First-principles data

Within r2SCAN+U, InTi2(PO4)3 (R-3c, No. 167) is found to have a shortest P–O bond length of 1.53 Å, a shortest Ti–O bond length of 1.93 Å and a shortest In–O bond length of 2.82 Å.

Within r2SCAN+rVV10, RaHCl (P4/nmm, No. 129) is found to have an electron band mass of 0.52 m0.

Within r²SCAN, Y2Cu2Au (C2/m, No. 12) is found to have a bare intraband plasma frequency ħω_p of 3.64 eV, a smallest eigenvalue of the unscreened plasma frequency tensor of 2.66 eV, a lowest plasmon energy of 12.36 eV, a localized surface plasmon resonance quality factor −ε_1/ε_2 at 633 nm of 0.82, a solar absorptance of an opaque sample of 35 % and a fraction of daylight transmitted by a 10-nm-thick film of 39 %.

Within r²SCAN, YAg5Al2 (Immm, No. 71) is found to have an orbital-resolved DOS at E_F for Y 4d (eV⁻¹ per Y atom) of 0.93, an orbital-resolved DOS at E_F for Ag 4d (eV⁻¹ per Ag atom) of 0.064 and an orbital-resolved DOS at E_F for Al 3p (eV⁻¹ per Al atom) of 0.52.

Within r²SCAN, TaMn5Al4 (P4/mmm) is found to have a Ta 5d PDOS per atom integrated over occupied states of 4.2, a Ta 5d-band center vs. E_F (occupied states) of -2.22 eV, a Mn 3d PDOS per atom integrated over occupied states of 5.8, a Mn 3d-band center vs. E_F (occupied states) of -2.54 eV, an Al 3p PDOS per atom integrated over occupied states of 2.5 and an Al 3p-band center vs. E_F (occupied states) of -3.69 eV.

CaLa6Mg5 (Cmmm, No. 65) was studied in r²SCAN (remark: metallic, and in good metals electrons carry most of the heat), where its Pugh's ratio B/G equals 1.74, its P-wave velocity V_P equals 3.64 km s⁻¹, its shear-wave speed c_s equals 2.07 km s⁻¹, its Debye velocity equals 2.30 km s⁻¹, its T_Debye equals 215 K and its lower limit of lattice thermal conductivity equals 0.42 W m⁻¹ K⁻¹.

Within r²SCAN, NbMnRuIr (F-43m) is found to have an average atomic basin volume of niobium from Bader analysis of 12.2 Å3, an average atomic basin volume of manganese from Bader analysis of 10.4 Å3, an average atomic basin volume of ruthenium from Bader analysis of 17.2 Å3 and an average atomic basin volume of iridium from Bader analysis of 20.4 Å3.

Within r2SCAN+rVV10, C13H20N2O5 (C2/c, No. 15) is found to have a formation energy per atom of -0.3 eV/atom.